Calculated properties

Q: What does rev-vdW-DF2 give for the band of the skeletal bend at N bonded to two C and Hf (mixed with the skeletal bend at Hf bonded to three N and two O; the lower in wavenumber of 2 such; 2 modes per cell) at the reacting site after the step O-H* + Hf(NEtMe)4 → O-Hf(NEtMe)3* + HNEtMe on α-cristobalite SiO2(101) with 4.9 single silanols per nm² (1.6 nm² cell) (remark: such values missed their lab check in r2SCAN+rVV10; the product may have lower forms; less sure, as it couples to atoms that were held)?
A: The harmonic freq. (intensity-weighted avg.) is 419 1/cm.

Q: What does LDA on r²SCAN+rVV10 geometries give for a wurtzite-phase Al0.67Sc0.33N (0001) layer between two grounded Al-terminated RuAl (001) contacts (8 cation planes thick, ordered alloy with zigzag chains of the rarer cation, CsCl-type RuAl strained to fit the film, abrupt single-domain model) (remark: not checked against measurements; the electrode is strained by up to 5.5%)?
A: The out-of-plane internal field E_int in the film (positive if parallel to the polarization) is 0.5 MV/cm.

Task: estimate the HSE06 + transition-state theory with a kT/h prefactor result for near-interface oxygen vacancy in a-HfO2/a-In3GaZn2O8 (5.1 Å into the amorphous HfO2 from interface 1, total charge +2, reaction: H in the O vacancy + H on a nearby anion → the vacancy + H2) (remark: one path at one site in one model; not checked against measurements).
Answer: log10 k_−1 (k_−1 in s⁻¹, reverse step, ZPE-corrected) at 125 °C 6.9 and log10 k_−1 (k_−1 in s⁻¹, reverse step, ZPE-corrected) at 400 °C 9.6

Q: What does ωB97M-V/SMD//B3LYP-D4 with no outer waters give for the aqueous [VO(O2)(H2O)4]⁺ ion (distorted pentagonal bipyramidal, singlet, ligand bound by 2 O; ligand, in any protonation state: peroxide)?
A: The V–O(ligand) Wiberg bond index is 0.80, the WBI(V–O_oxo) is 2.12, the lowest V–O(H2O) WBI is 0.17 and the maximum vanadium–water bond order (Wiberg) is 0.33.